{"compound": "LaCu5", "space_group": "F-43m", "system": "neutral H interstitial, 24-atom cell, La-rich", "method": "DFT-PBEsol", "formation energy [eV]": -0.2}
{"compound": "MoPt2Ag", "space_group": "P4/mmm, no. 123", "system": "neutral silver-on-molybdenum antisite (AgMo), 32-atom cell, from the pure elements", "method": "DFT-PBEsol", "formation energy [eV]": 1.9}
{"compound": "Sc2Ni3Si", "space_group": "P63/mmc", "system": "neutral Ni vacancy, 36-atom cell, from the pure elements", "method": "DFT-PBEsol", "formation energy [eV]": 2.5}
{"compound": "Mg3Y3IrCuZn", "space_group": "P3, no. 143", "system": "neutral magnesium vacancy (VMg), 27-atom cell, from the pure elements", "method": "DFT-r2SCAN", "formation energy [eV]": 1.6}